First-principles data

Calculations on a Si vacancy with added 3 H near the interface of HfO2/SiO2 on Si(001) (3.0 Å deep in Si, interface 1, top SiO2/Si(001) interface) with HSE06 (remark: one site in one model; a nearby site is lower; a lower state of another sort isn't counted; not checked against measurements) yield a binding energy (positive if bound) relative to 3 separate atoms of interstitial H 6.5 Å into the Si (Fermi level at the VBM of Si) of 5.10 eV and a binding energy (positive if bound) relative to 3 separate atoms of interstitial H 6.5 Å into the Si (Fermi level at mid-gap of Si) of 6.67 eV.